Computed values

At the DFT-LDA level, a (11-20)-oriented rhombohedral MgZnO2 surface (R-3m) (7.6 Å thick film) shows an electron affinity χ of 3.98 eV.

At the DFT (PBE) level, Sc substituting for Zr in ZrCo2 (Fd-3m) (1 in 8) shows a density of electronic states g(E) within roughly 0.4 eV on either side of the Fermi level of 1.192 states/eV per atom.

According to DFT (PBEsol), neutral interstitial O in rhombohedral LiCu3O2 (R-3m) (24-atom host supercell, chemical potentials taken from the elemental phases) has a defect formation enthalpy ΔH_f of -0.20 eV.

According to PBE+D3(BJ), a 2D form of hexagonal NbO2 (P6_3/mmc) (2 layers thick) has a cleavage energy of 0.50 J/m2.

At the DFT (PBEsol) level, cubic CoCuAl (F-43m) shows a second-order elastic constant C44 of 13.32 GPa.

According to vdW-DF-cx, trigonal TaNb2V3N6 (P31m) has a density of electronic states g(E) within roughly 0.4 eV on either side of the Fermi level of 0.561 states/eV per atom.

According to r2SCAN meta-GGA, a (11-20)-oriented alpha-MoB2 surface (7.6 Å thick film) has a density of electronic states g(E) within roughly 0.2 eV on either side of the Fermi level of 0.616 states/eV per atom.

At the PW91 level, monoclinic HgMg4ZnS4Se2 (Cm) (remark: doubtful: it includes the strain energy of another functional's geometry) shows a formation enthalpy of -1.10 eV per atom.

According to optB88-vdW, a (110)-oriented alpha-Fe surface (4.0 Å thick film) has a density of electronic states g(E) within roughly 0.2 eV on either side of the Fermi level of 1.181 states/eV per atom, a spin polarization P close to the Fermi level of -56.86 % and a largest local spin magnetic moment μ_spin of 2.644 μ_B.

According to DFT (PBEsol), a (100)-oriented tetragonal Nb3MoCN2 surface (I4mm) (6.5 Å thick film) has a WF of 3.68 eV.

According to DFT (PBEsol), a (001)-oriented orthorhombic AuCuSn2 surface (Pnnm) (6.4 Å thick film) has a mean distance to the closest neighbouring atom of 2.658 Å, a film thickness measured between the outermost atomic centers of 4.359 Å and a smallest interatomic separation of 2.612 Å.

According to WC, a neutral interstitial Cu atom in cubic InAs (F-43m) (supercell size: 32 atoms, chemical potential limit: In-rich) (remark: doubtful: it includes the strain energy of another functional's geometry) has a defect formation enthalpy ΔH_f of 1.87 eV.